| Crystal | Case | Theory | Remark | Nuclear quadrupole coupling constant C_Q of ¹⁷O [MHz] |
|---|---|---|---|---|
| amorphous phase of InGaZnO4 (270 K/ps quench) | O atom (bonded to 2 In and 1 Ga; 3.37 Å from the defect) at interstitial H (charge -1; as a hydroxyl; nearest metals Ga at 2.3 Å, Ga at 2.6 Å, In at 2.9 Å, Ga at 2.9 Å and Zn at 3.0 Å) | HSE06 on r²SCAN geometries | such values missed their lab check; a learned potential made the glass; metals trap two of the electrons, and in HSE06 such forms are almost never as stable as charge +1; includes a lasting rearrangement of the glass | 3.80 |